Q: What does HISS give for the (010) surface of SrSn2Te3 (space group C2/m) (13.7 Å film)?
A: The ionisation energy is 5.24 eV.

Task: estimate the DFT (LDA) result for Ni2PdPtSiGe3 (space group Pm).
Answer: calculated energy gap 0.00 eV

Q: What does vdW-DF3-opt2 give for the (110) surface of K3Sb2 (space group C2/c) (12.9 Å film)?
A: The DOS within ~0.2 eV of EF is 0.743 states/eV per atom.

Task: estimate the DFT-HSE06 result for the (010) surface of Cu2ThBa2S5 (space group C2/m) (8.1 Å film).
Answer: ionisation energy 4.65 eV